Computed values

We ran LDA on 3R-moly disulfide and found that its ΔEf is -1.1 eV/atom. When MoS2 (P63/mmc) is measured, the formation enthalpy is -276.01 kJ/mol (298 K).
When orthorhombic Mn3CoNi2 (Pmmm) is calculated with PBEsol (remark: not the ground state), the ΔEf is 0.0 eV/atom.